crystal & system & theory & r(B-Cl) (center to ligand) [angstrom] & d(B–P) [angstrom] & Cl–B–Cl valence angle [deg] & Cl–B–P valence angle [deg] \\
\hline
gaseous BCl3(PH3) & name: trichloro(phosphine)boron & ωB97X-D3(BJ) & 1.825 & 1.980 & 114 & 104 \\